## monoclinic HfO₂, calcium substitutional on hafnium complexed with a calcium substitutional on hafnium (Ca_Hf–Ca_Hf)
hybrid DFT (HSE06) results
remark: the host may rearrange around Ca_Hf–Ca_Hf(0); the host may rearrange around Ca_Hf(0)
binding energy (positive if they attract) (Fermi level at the host's own trapped hole's level): 0.36 eV
binding energy (positive if they attract) (between neutral defects): 0.36 eV

## alpha-Al₂O₃, hafnium substitutional on aluminum complexed with a lanthanum substitutional on aluminum (Hf_Al–La_Al)
DFT (r2SCAN) results
remark: some electrons of Hf_Al–La_Al(-2) may be the host's own; the host may rearrange around Hf_Al–La_Al(-2); some electrons of Hf_Al(-2) may be the host's own
binding energy (positive if they attract) (Hf_Al(-2) + La_Al(0) → Hf_Al–La_Al(-2)): 0.85 eV

## monoclinic ZrO₂, chlorine substitutional on oxygen complexed with a niobium substitutional on zirconium (Cl_O–Nb_Zr)
hybrid DFT (HSE06) results
remark: the host may rearrange around Cl_O(+3)
binding energy (positive if they attract) (Fermi level at the host's own trapped hole's level): -0.45 eV